Simulation summary

crystal & symmetry & case & method & remark & result \\
\hline
Zr5Pb3P & P63/mcm & neutral vacant phosphorus site (VP), 36-atom host supercell, chemical potentials taken from the elemental phases & PET-OMAD-S (machine-learned potential) & - & defect formation enthalpy ΔHf 2.7 eV \\
AuAg2S2 & I4/mmm & (101) surface, 10.8 Å slab & vdW-DF-C09 & doubtful: it includes the strain energy of another functional's geometry & surface energy γ 0.6 J m-2 \\
La2Rh2Zn & C2/c & (001) surface, 11.5 Å film & optB88-vdW & - & theoretical Eg 0.0 eV \\
Mg7In2 & P-31m & (10-11) surface, 8.1 Å slab & r2SCAN meta-GGA & - & WF 3.8 eV \\
Ti4Rh5Al & P4/mmm & (110) surface, 8.2 Å slab & HSE06 hybrid DFT & - & WF 4.4 eV \\
KHgTlTe & F-43m & (110) surface, 8.5 Å slab & GW (G0W0@r2SCAN) & doubtful: the cells may differ in a second way, such as a distortion that only some of them made, so their differences needn't come from the stated change & theoretical smallest direct gap 2.021 eV \\
NiAu2Zn & P4mm & (110) surface, 6.0 Å slab & r2SCAN+rVV10 & - & density of states N(E) averaged over approximately EF ± 0.2 eV 0.469 states/eV per atom \\
Zr2Ni3CuGa2 & P3m1 & (11-20) surface, 8.2 Å slab & HSE06 hybrid DFT & - & density of states N(E) averaged over approximately EF ± 0.2 eV 0.472 states/eV per atom \\
La8Ge5Te & I-4 & neutral vacant germanium site (VGe) (site 2 of 2), 28-atom supercell & r2SCAN meta-GGA & - & average displacement of first-nearest-neighbor atoms away from the defect site 0.077 angstrom; largest displacement of a host atom 0.139 angstrom \\
MnCuSn2S6 & Pm & - & rev-vdW-DF2 & - & mass per unit volume 4.000 g/cc; mean nearest-neighbour distance 2.391 angstrom; length of lattice vector a 7.057 angstrom; lattice parameter b 3.648 angstrom; unit-cell parameter c 9.037 angstrom; angle between the a and c axes of the conventional cell 101.9 degrees \\
Ru2Rh3Pt2 & C2/m & - & DFT (PBEsol) & - & atomic volume 14 Å^3/atom \\
Sc5Ga2Te & Fmmm & substitutional zinc on the gallium site (ZnGa), 1 in every 8 substituted & TM & - & density of states N(E) averaged over approximately EF ± 0.4 eV 1.114 states/eV per atom \\
Hf2Zr2Nb3N7 & C2/m & - & HSE06 hybrid DFT & - & density of states N(E) averaged over approximately EF ± 0.4 eV 0.295 states/eV per atom \\
Rb6Tl3AsP2 & C2 & - & MACE-MPA-0+D3(BJ) (machine-learned potential) & - & atomic volume 37 Å^3/atom \\
Cd8S5SeTe2 & Pmm2 & Hg substituting for Cd (site 1 of 6), 1 in 16 & DD-RSH-CAM & - & theoretical widest gap in the density of states around EF 1.569 eV; theoretical energy separation between the highest filled and lowest empty states 1.569 eV \\
chalcopyrite CuBS2 & - & substitutional platinum on the copper site (PtCu), 1 in every 8 substituted & r2SCAN meta-GGA & - & substitution energy E_sub 1.7 eV \\